DFT results

compound	space group	case	functional	remark	result
wurtzite GaN	P63mc	As on N's site next to Ca on Ga's site, charge 0, spin 1/2, about C3v symmetry, nucleus: Ga with 3 N at 1.91 to 1.95 Å and 1 As at 2.28 Å, 2.28 Å from the atom with the most spin, mean of 3 alike	PBEsol on HSE06 geometries	-	⁶⁹Ga quadrupolar coupling constant CQ 17.5 MHz; local spin population from Voronoi analysis 0.011 electrons
ZnInGaO₄	R3m	Ag_Ga defect, ordered model, q = 0, orientational average	HSE06 (partly with r2SCAN force constants) + T-matrix and Boltzmann transport	the same calculation in r2SCAN missed its lab check; the real, disordered material conducts heat much less well	defect concentration at which κ_latt(300 K) is 10% below its defect-free value 3.4e+19 cm^-3; defect concentration at which κ_latt(300 K) is 50% below its defect-free value 9.8e+20 cm^-3
gas-phase addition Mo((CH3)3CN)2Cl2 + SiH4 → Mo((CH3)3CNH)((CH3)3CN)(SiH3)Cl2	-	-	r2SCAN-D4//ωB97X-D3(BJ)	not checked against measurements	Δ‡H at 298 K (singlet PES, referenced to separated reactants) 117.2 kJ mol⁻¹
In-Ga-O in the amorphous phase (In:Ga at. ratio 1:5)	-	O atom (neighbours Ga at 1.84 Å (which has 4 O), Ga at 1.96 Å (5 O), In at 2.12 Å (5 O)), quenched sample no. 7, free of defects, convolved with a 1 eV broadening function, energies calibrated on the observed peak of ZnO	r2SCAN with a full core hole	not checked against measurements; a learned potential made the glass	oxygen K-edge photoabsorption cross section at peak 1 of 3 1.04 Mb; X-ray absorption cross-section σ at the 2nd of 3 O K-edge peaks 0.79 Mb; O K-edge XANES peak cross-section (peak 3 of 3) 0.71 Mb
Ge/Ce co-substituted Hf₀.₅Zr₀.₅O₂ (monoclinic, P21/c) with cation fractions of 3.12% and 3.12%, respectively	-	zero pressure, one Hf₁₅Zr₁₅GeCeO₆₄ SQS	HSE06 on r2SCAN+rVV10 geometries	not checked against measurements	energy above the polar orthorhombic phase (Pca2_1) -58.2 meV per formula unit
exchange reaction WH₂Br₃(g) + SiH₄(g) → WH₃Br₂(g) + SiH₃Br(g)	-	-	PW6B95-D3(BJ)//ωB97X-D3(BJ)	not checked against measurements; strong spin-orbit coupling is left out	enthalpy of activation at 298 K (doublet pathway, from separated reactants) 52.9 kJ mol⁻¹
Ru	P6₃/mmc	manganese atoms randomly occupying ruthenium lattice sites, defect-to-lattice-site ratio 3.1:100, initial spin moments aligned parallel	DFT-PBEsol	-	minimum interatomic distance r_min for Mn-Mn pairs 2.55 angstrom; minimum interatomic distance r_min for Mn-Ru pairs 2.55 angstrom; minimum interatomic distance r_min for Ru-Ru pairs 2.57 angstrom
H interstitial near the HfO₂–Si(001) interface	-	0.7 Å into the amorphous HfO2 from interface 1, the upper (001) face of Si against HfO2, bonded to 1 O at charge +1, bonded to 1 Hf + 1 Si at charge -1, Fermi level at the VBM of Si, against H2 molecules	DFT-HSE06	one site in one model; not checked against measurements	formation energy for a defect charge of -1 1.73 eV
SiH₂CH₃ adsorbed on Si-terminated PtSi(011) (axes b < a < c) precovered with 6.3 Cl per nm²	-	slab cell with a surface area of 1.58 nm²	RPBE//rev-vdW-DF2	the same calculation in rev-vdW-DF2 missed its lab check on clean surfaces; the surface itself rearranges	formation energy referenced to gas-phase CH₄, SiH₄ and H₂ 1.17 eV; adsorption energy penalty vs. the clean surface (positive = weaker binding) 1.40 eV
Ni₃Si	Pm3̄m	site-exchange disorder, order parameter η = 0.74 (η = 1 ordered, η = 0 random), parallel initial spins, ions fixed at their sites, isotropic average over directions	r2SCAN + Kubo-Greenwood on PBEsol geometries	not checked against measurements; unreliable and perhaps mostly an artifact, as the method gives even the perfect crystal a sizable resistivity; the host has few or slow carriers, so it may be off severalfold; this functional tends to overestimate metals' moments	spin-up residual resistivity (spin parallel to the initial moments) 250 μΩ·cm; spin-resolved residual resistivity for spin opposite to the starting magnetization 300 μΩ·cm
C-type Dy₂O₃	-	Ptᵢ defect, growth conditions chosen to minimise the dopant's formation energy, Pt chemical potential 0 eV referenced to the element	r2SCAN with HSE06 band edges	a lower state may be missing; the guest's 4f shell is frozen; not checked against measurements	formation energy E_f of the defect with charge -4 for a Fermi level at the top of the valence band 22.79 eV; defect formation energy with EF halfway between the VBM and CBM 3.78 eV
zinc-blende ZnS	F-43m	Na on Zn's site next to a vacancy of Zn, in its lowest form at each charge	DFT-HSE06	the pair may not be bound; not checked against measurements	E(−/3−) - E_VBM 1.88 eV